r2SCAN+rVV10 gives the reaction [C4H11O2Si]* + Mo(CO)6 → [C4H11O2Si]Mo(CO)5* + CO at a full inhibitor layer of butyltrihydroxysilane (bound by Si(nBu)(OH)3 + H* → SiC4H11O2* + H2O; 2.8 per nm²) on amorphous SiO2 with 4.1 OH per nm² (1.45 nm² cell) (remark: an unconfirmed saddle; one patch of a glass that a learned potential made; the slab has a lower form) a Bader partial charge on the reacting O atom in the transition-state structure of -1.50 e, a Bader partial charge on the reacting Mo atom in the transition-state structure of 1.47 e and a Bader partial charge on the reacting C atom in the transition-state structure of 1.12 e.